Computed values

| crystal | space group | system | method | remark | energy of formation [eV] |
|---|---|---|---|---|---|
| Ir5Ge7 | I4mm, No. 107 | neutral germanium on the iridium site (10-fold site), 36-atom supercell, Ge-rich conditions | HSE06 | doubtful: it includes the strain energy of another functional's geometry | 0.3 |